Computed values

Compound  Case  experiment  Method  κl,avg (300 K) [W/m-K]  in-plane (⊥ c) lattice thermal conductivity at 300 K [W/m-K]  c-axis κ_lat at 300 K [W/m-K]  Average κL at 300 K (isotopically pure) [W/m-K]
CuAu-ordered Ga0.5Al0.5As  -1.5% biaxial strain in the (100) plane  unstrained Ga0.5Al0.5As (alloy, F-43m): thermal conductivity 11 W/(m K) (alloy)  PET-OMat-S (machine-learned potential)  35.57  36.57  33.58  36.07